## magnesium zinc selenide MgZnSe$_{2}$ (P$\bar{4}$m2, No. 115), Cl replacing Se (ClSe), atomically ordered alloy
HSE results
remark: this method missed its lab check
highest stable charge: 1 e
lowest stable charge: 0.00 e

## vapor-phase oxidative addition (OA) step RuH$_{2}$(PF$_{3}$)$_{3}$ + HI → RuH$_{3}$I(PF$_{3}$)$_{3}$
PW6B95-D3(BJ)//ωB97X-D3(BJ) results
remark: the same calculation in ωB97M-V missed its lab check on transition metals' reaction enthalpies; a species has a lower, rearranged form
reaction enthalpy at 298 K: -88.8 kJ/mol

## 4H-SiC, Ti replacing C (TiC), 4H, h-site C, charge +1, 1 unpaired electron, Ti relaxed away from the site like an interstitial beside a vacancy, defect density 1e20 cm⁻³, without free-carrier scattering, averaged over crystal directions
HSE06 (partly with r2SCAN force constants) + T-matrix and Boltzmann transport results
remark: the same calculation in r2SCAN missed its lab check on dopants that give free carriers; the defect's scattering is probably a little low; leaves out scattering by the defect's spin or reorientation; from a small supercell, whose images affect the defect strongly
lattice thermal conductivity at 200 K: 288 W/(m K)
lattice thermal conductivity at 400 K: 126 W/(m K)
lattice thermal conductivity at 600 K: 86.9 W/(m K)

## hexagonal La$_{2}$O$_{3}$ (P$\bar{3}$m1, No. 164), Pt at an interstitial site (Pt$_{\mathrm{i}}$), lowest-energy structure on the migration pathway
GGA-PBEsol results
remark: a rival form or path lies close; not checked against measurements
lowest principal value of the elastic dipole (positive if it expands the crystal) (charge +2, Fermi level at the valence band top): 12.2 eV
middle principal value of the elastic dipole (positive if it expands the crystal) (charge +2, Fermi level at the valence band top): 13.8 eV
highest principal value of the elastic dipole (positive if it expands the crystal) (charge +2, Fermi level at the valence band top): 23.1 eV